First-principles data

r²SCAN+D3(BJ) predicts that Cd_In (site 1 of 2) in 3R-indium monoselenide (on 1 of 14 sublattice sites) has a substitutional energy of 0.9 eV.